When the etch step (*O)3Si(OH) + HI(g) → (*O)3SiI + H2O(g) (HI replacing OH) on α-cristobalite SiO2(101) with 4.9 single silanols per nm² (1.63 nm² cell) is calculated with transition-state theory on rev-vdW-DF2//r2SCAN+rVV10 (remark: r2SCAN+rVV10 missed its lab check on barriers), the log10 of the rate of crossing the barrier in s⁻¹ (from the gas at 1 Torr, per free site, 25 °C) is -12.3, the log10 of the rate of crossing the barrier in s⁻¹ (from the gas at 1 Torr, per free site, 250 °C) is -6.2, the log10 of the rate of crossing the barrier in s⁻¹ (from the gas at 1 Torr, per free site, 600 °C) is -2.9, the log10 of the rate constant of crossing the barrier in s⁻¹ (from the adsorbed state, 25 °C) is -5.9 and the log10 of the rate constant of crossing the barrier in s⁻¹ (from the adsorbed state, 250 °C) is 1.9.
When B on Ga's site in ZnInGaO4 (space group R3m) is calculated with hybrid DFT (HSE06), the distance from the B atom to its nearest neighbour, O (charge +2) is 1.45 Å, the displacement of the B atom from the lattice site (charge +2) is 0.50 Å, the distance from the B atom to its nearest neighbour, O (charge +1) is 1.48 Å, the displacement of the B atom from the lattice site (charge +1) is 0.45 Å, the distance from the B atom to its nearest neighbour, O (charge 0) is 1.48 Å and the displacement of the B atom from the lattice site (charge 0) is 0.44 Å.